Calculated properties

Crystal; Symmetry; Functional; m_e* [m₀]
tetragonal CdP2; -; r²SCAN; 0.60
K1 Np2 Rb3 Se6; C2/m, No. 12; r2SCAN+rVV10; 19.00